First-principles data

1. ScCsSe2 in P-3m1, trigonal: DFT (PBEsol) hole eff. mass (directional harmonic avg.) 0.368 mₑ, G_VRH 24.11 GPa, polycrystalline Young's modulus (Hill) 60.67 GPa, C11 71.57 GPa, C12 23.82 GPa
2. MgPb2S2Se in I4/mmm, at 2 GPa: PET-OMAD-S (machine-learned potential) average lattice thermal conductivity at 300 K 2.359 W m-1 K-1, lattice contribution to the thermal conductivity normal to the c axis at 300 K 2.523 W m-1 K-1, c-axis lattice thermal conductivity at 300 K 2.029 W m-1 K-1, average lattice thermal conductivity of the isotopically pure crystal at 300 K 2.364 W m-1 K-1
3. ScAlSn in I4/mmm: HSE06 hybrid DFT density of electronic states g(E) within roughly 0.2 eV on either side of the Fermi level 0.350 states/eV per atom
4. ordered Mg0.5Cd0.25Hg0.25Te in P3m1, trigonal, +2% biaxial strain in the (0001) plane, other dimensions held: DFT (PBEsol) lowest optical phonon frequency at Γ (imaginary shown as negative) 22.27 cm⁻¹
5. Y5C in R-3m: rVV10 density of electronic states g(E) within roughly 0.2 eV on either side of the Fermi level 1.182 states/eV per atom, G_VRH 23.84 GPa, polycrystalline Young's modulus (Hill) 61.62 GPa, C11 101.5 GPa, C12 37.34 GPa, C13 18.74 GPa
6. Ga2InAu in P4/mmm, tetragonal, on the lattice of AuInSn2: r2SCAN meta-GGA (remark: doubtful) mean magnitude of the group velocity on the Fermi surface 8.341 10⁵ m/s
7. Sc2InGaN4 in P2/m, +2.4% biaxial strain in the (001) plane: r2SCAN meta-GGA E_strain 18.00 meV/atom, ⟨σ∥⟩ (tension positive) 10.49 GPa
8. CdMg2CaO4 in Cmmm, orthorhombic: HSE06 hybrid DFT ρ 4.730 g/cm3, average distance from each atom to its closest neighbor 2.262 Å, a-axis lattice constant 6.382 Å, unit-cell parameter b 9.065 Å, lattice parameter c 3.218 Å, mean nearest-neighbour (NN) distance of magnesium for a coordination number of 6 2.266 Å
9. MgGaAlSe3Te in P1: HSE06 hybrid DFT a-axis lattice constant 5.853 Å, unit-cell parameter b 5.968 Å, lattice parameter c 6.801 Å, ρ 4.197 g/cm3, average distance from each atom to its closest neighbor 2.464 Å, mean nearest-neighbour (NN) distance of selenium for a coordination number of 3 2.479 Å
10. B2 CoFe in Pm-3m, -2% biaxial strain in the (111) plane: mTASK density of electronic states g(E) within roughly 0.2 eV on either side of the Fermi level 0.171 states/eV per atom, mean magnitude of the group velocity on the Fermi surface 10.78 10⁵ m/s, spin polarization near the Fermi level 33.38 %, maximum spin magnetic moment on a single atom 3.100 μ_B [lab value: unstrained CoFe (CuZn type, Pm-3m): ordered moment = 3 μB (for Fe, ordered state)]
11. AgCs2As in Cmcm, orthorhombic, +1.5% biaxial strain in the (001) plane: HSE06 hybrid DFT calculated minimum direct band gap 1.721 eV
12. CaLaNi in Cmcm: DFT (PBEsol) θD from elastic constants 176.1 K